Calculated properties

[PBEsol ΔSCF on r2SCAN+rVV10 geometries] clean (111) surface of iridium, surface Ir atom (bonded to H and 9 Ir; level with the adsorbate-free surface's top heavy atom; one of 4 alike) beside reacted SiH3(NiPr2) (split into C6H14NSi (on Ir) and 3 × H (on Ir)), coverage 0.98 per nm² (remark: its lab check passed, but had no case like this; other products may be lower): core-level Ir 4f7/2 binding energy (from the Fermi level, calibrated to one measured line) = 60.39 eV, core-level Ir 4f7/2 binding-energy shift (relative to the substrate's own line) = -0.42 eV
[r2SCAN ΔSCF on r2SCAN+rVV10 geometries] IrO2(110) (clean surface), surface Ir atom (bonded to 6 O; 1.2 Å below the surface's top heavy atom; one of 6 alike) (remark: its lab check passed, but had no case like this; the thin slab distorts; its calibration, in a metal, may not carry over): core-level Ir 4f7/2 binding energy (from the Fermi level, calibrated to one measured line) = 61.74 eV